{"formula": "pristine anatase TiO2(101)", "case": "O atom (bonded to C, and to Ti of the surface) of intact adsorbed acetic acid, coverage = 0.86/nm2", "xc": "HSE06 ΔSCF on r2SCAN+rVV10 geometries", "remark": "not checked against measurements", "O 1s binding energy shift relative to O bonded to C in gas-phase AcOH [eV]": -0.23}
{"formula": "SiO2/GaN(1-100) interface", "case": "O atom (bonded to 2 Si at 1.62 Å with an angle of 142°; 4.8 Å from the defect's centre; 4.1 Å into the amorphous SiO2 from the interface) at an O vacancy (charge 0; 5.5 Å into the amorphous SiO2 from the interface) in a stack", "xc": "r2SCAN ΔSCF on HSE06 geometries", "remark": "atoms' shifts narrowly missed their lab check; one small model of the interface", "O 1s core-level shift relative to the same atom in the defect-free structure [eV]": -0.03}
{"formula": "amorphous In2O3", "case": "O atom (neighbours In at 2.12 Å (which has 5 O), In at 2.14 Å (6 O), In at 2.22 Å (5 O), In at 2.28 Å (6 O)), defect-free, quenched sample 7", "xc": "LAK ΔSCF on r2SCAN geometries", "remark": "not checked against measurements; a learned potential made the glass", "O 1s chemical shift in binding energy, referenced to the average of all O sites in the defect-free film [eV]": 0.53}
{"formula": "amorphous Ga-Zn oxide (Ga:Zn = 5:1)", "case": "hydroxyl's O at an O vacancy holding two H (charge +2)", "xc": "r2SCAN ΔSCF", "remark": "a learned potential made the glass; without the cell's charged background, about 0.2 eV higher per unit of positive charge", "O 1s ⟨ΔEb⟩ over 8 sites (zero at the mean O binding energy of the film without defects) [eV]": 1.49, "O 1s binding energy minus its mean over O atoms in the defect-free film, lowest of 8 sites [eV]": 0.91, "O 1s core-level shift (CLS) from the mean O 1s BE of the defect-free film, maximum across 8 sites [eV]": 2.11}
{"formula": "bare Ru(0001)", "case": "O atom (bonded to C, and to Ru of the surface; one of 3 alike) of intact adsorbed Cr(CO)6, coverage 0.99 per nm²", "xc": "r2SCAN ΔSCF on r2SCAN+rVV10 geometries", "remark": "not checked against measurements; at best metastable, as a reacted form is lower", "O 1s BE shift (after adding the work function of the surface without adsorbates, reference: O attached to C in Cr(CO)6 vapor) [eV]": -4.05, "O 1s BE shift, initial-state part (adsorbate-free surface WF added, reference: O bonded to C in gas-phase Cr(CO)6) [eV]": -0.90, "electronic relaxation part of the work-function-corrected oxygen 1s XPS shift vs. O attached to C in Cr(CO)6 vapour (Φ of the adsorbate-free surface added) [eV]": -3.15}
{"formula": "HfO2/SiO2 on strained Si0.75Ge0.25(001) with the in-plane lattice constant of Si", "case": "O atom (bonded to 2 Si at 1.65 to 1.66 Å with an angle of 160°; 2.7 Å from the defect's centre; 2.4 Å into the amorphous SiO2 from the Si0.75Ge0.25/SiO2 interface at the channel's upper face) at a Si dangling bond (backed by one Ge, one O and one Si) with added OH (charge 0; 0.2 Å into the amorphous SiO2 from the Si0.75Ge0.25/SiO2 interface at the channel's upper face) in a stack", "xc": "PBEsol ΔSCF on HSE06 geometries", "remark": "atoms' shifts narrowly missed their lab check; one small model of the interface; the alloy is an ordered stand-in", "O 1s core-level shift relative to the same atom in the defect-free structure [eV]": 0.20, "O 1s core-level shift in the initial-state approximation, with respect to the same atom in the absence of the defect [eV]": 0.26, "core-hole screening contribution to the O 1s shift with respect to the same atom in the absence of the defect [eV]": -0.06}
{"formula": "gaseous propionic acid (EtCOOH)", "case": "O atom (bonded to C), molecule in vacuo", "xc": "CCSD(T) with a fixed core hole on r2SCAN+rVV10 geometries", "O 1s chemical shift referenced to the oxygen atom bonded to 2 H in the free H2O molecule [eV]": -1.65}
{"formula": "amorphous multicomponent oxide with In, Ga and Zn cations in a mole ratio of 3:2:1", "case": "O atom (neighbours Ga at 1.88 Å (which has 4 O), Ga at 1.93 Å (4 O), In at 2.13 Å (6 O); 1.45 Å from the defect) at an O vacancy (charge +2; the missing O was bonded to 1 In and 2 Ga; nearest metals Ga at 1.7 Å, In at 2.3 Å, Ga at 2.9 Å, Ga at 3.0 Å and In at 3.5 Å)", "xc": "LAK ΔSCF on r2SCAN geometries", "remark": "not checked against measurements; a learned potential made the glass; without the cell's charged background, about 0.2 eV higher per unit of positive charge", "O 1s chemical shift in binding energy, referenced to the average of all O sites in the defect-free film [eV]": 0.75}
{"formula": "a-HfO2 on monolayer WS2", "case": "O atom (bonded to 3 Hf at 2.01 to 2.17 Å; 2.5 Å from the defect's centre; 4.1 Å into the amorphous HfO2 from the interface) at an O vacancy (charge 0; 3.2 Å into the amorphous HfO2 from the interface) in a stack", "xc": "PBEsol ΔSCF on HSE06+D3(BJ) geometries", "remark": "atoms' shifts narrowly missed their lab check; one small model of the interface", "O 1s core-level shift with respect to the mean binding energy in the interior of a-HfO2 without the defect [eV]": 0.00, "O 1s core-level shift in the initial-state approximation, relative to the average for atoms inside the amorphous HfO2 in the absence of the defect [eV]": 0.19, "final-state contribution to the O 1s core-level shift relative to the mean line inside defect-free amorphous HfO2 [eV]": -0.19}
{"formula": "amorphous ZrO2 on amorphous Al2O3", "case": "O atom (bonded to 3 Zr at 2.03 to 2.27 Å; 1.7 Å from the defect's centre; 2.6 Å into the amorphous ZrO2 from the interface) at an O vacancy (charge 0; 4.1 Å into the amorphous ZrO2 from the interface) in a stack", "xc": "PBEsol ΔSCF on HSE06 geometries", "remark": "atoms' shifts narrowly missed their lab check; one small model of the interface; includes a wider rearrangement of the stack", "O 1s core-level shift with respect to the mean binding energy in the interior of a-ZrO2 without the defect [eV]": 0.22, "O 1s core-level shift in the initial-state approximation, relative to the average for atoms inside the amorphous ZrO2 in the absence of the defect [eV]": 0.28, "final-state contribution to the O 1s core-level shift relative to the mean line inside defect-free amorphous ZrO2 [eV]": -0.06}
{"formula": "monoclinic HfO2(001) between Ti3AlC(001) electrodes", "case": "O atom (bonded to 3 Hf at 2.01 to 2.22 Å; 2.5 Å from the defect's centre; 4.9 Å into the monoclinic HfO2(001) from the electrode's outer plane) at F on O's site (2.7 Å into the monoclinic HfO2(001) from the electrode's outer plane) in a stack", "xc": "r2SCAN ΔSCF", "remark": "atoms' shifts narrowly missed their lab check; one small model of the interface; atoms move off their sites; the stack's own moments are left out", "O 1s core-level shift relative to the same atom in the defect-free structure [eV]": -0.35}
{"formula": "non-crystalline SiO2 layer over a non-crystalline InGaZnO4 underlayer", "case": "O atom (bonded to 1 N at 1.37 Å and 2 Ga at 2.00 to 2.03 Å; bonded to the added N; 2.6 Å into the amorphous InGaZnO4 from the interface) at an O vacancy with 2 N in place of 2 O beside it (charge +5; spin moment 1 μB; 1.4 Å into the amorphous InGaZnO4 from the interface) in a stack", "xc": "HSE06 ΔSCF", "remark": "atoms' shifts narrowly missed their lab check; one small model of the interface; the mean of any spin-split line; includes a wider rearrangement of the stack; an unsure alignment; atoms move off their sites; the defect has rebonded away from its first site", "O 1s core-level shift with respect to the mean binding energy in the interior of a-InGaZnO4 without the defect [eV]": 3.50}